Crystal  Space group  Method  Formation energy [eV/atom]
Sr3LaCrTc3O12  P1  r²SCAN+U  -2.68
Ba2AsP5  Cm  r²SCAN+rVV10  -0.82
MnNbO4  P-1  r²SCAN+U  -2.60
SrAgI  Pnma  r2SCAN  -0.91
Co₂MnH₃  Pmmm  r2SCAN  -0.01
ScNbFeB2  Cmmm  r2SCAN  -0.51
Be₂U₃  P6/mmm  r2SCAN  0.15
PaScF₈  P4̄2c  r2SCAN  -4.09